When N on O's site next to Zn on Al's site in alpha-Al2O3 [R-3c] (charge -1, spin 1/2, about C1 symmetry, nucleus: Al with 5 O at 1.89 to 1.95 Å and 1 N at 1.94 Å, 1.94 Å from the atom with the most spin) is calculated with DD-PBE0 on HSE06 geometries (remark: the isotropic part lacks core polarization), the isotropic hyperfine parameter a for ²⁷Al is -18.0 MHz and the axial part b of the aluminum-27 hyperfine interaction (A∥ = A_iso + 2b) is 1.20 MHz.
When potassium substituting for aluminum in wurtzite aluminum nitride (charge -1, spin 1/2, about Cs symmetry, nucleus: Al with 4 N at 1.88 to 1.90 Å, 3.2 Å from the atom with the most spin, mean of 2 alike) is calculated with r²SCAN on HSE06 geometries (remark: the isotropic part lacks core polarization), the isotropic hyperfine parameter a for ²⁷Al is 1.20 MHz and the axial part b of the aluminum-27 hyperfine interaction (A∥ = A_iso + 2b) is 0.50 MHz.